First-principles data

harmonic transition-state theory on rev-vdW-DF2 gives the splitting of surface-bound AlH(CH3)2 into adsorbed Al(CH3)2 and one hydrogen adatom on the aluminum-terminated (110) face of Al3Ta precovered with 5.7 iodine atoms per square nanometer (periodic surface cell of 1.4 square nanometres) (remark: this method missed its lab check on clean surfaces' barriers; an adsorbed state may be short-lived) a log10 of the forward rate constant in s⁻¹ (200 °C) of 8.8, a log10 of the forward rate constant in s⁻¹ (300 °C) of 9.4, a log10 of the forward rate constant in s⁻¹ (400 °C) of 9.8 and a log10 of the backward rate constant in s⁻¹ (300 °C, per site at unit coverages) of 5.2.

harmonic transition-state theory on optB88-vdW//rev-vdW-DF2 predicts that SiI3* → SiI2* + I* on δ-Ni2Si(100) (b < a < c), Ni-terminated, 13.4 Si nm⁻² precoverage (periodic surface cell of 1.05 square nanometres) (remark: the same calculation in rev-vdW-DF2 missed its lab check on clean surfaces' barriers; the surface itself rearranges) has a log10 of the forward rate constant in s⁻¹ (200 °C) of 7.7, a log10 of the forward rate constant in s⁻¹ (300 °C) of 8.6, a log10 of the forward rate constant in s⁻¹ (400 °C) of 9.2 and a log10 of the backward rate constant in s⁻¹ (300 °C, per site at unit coverages) of 4.7.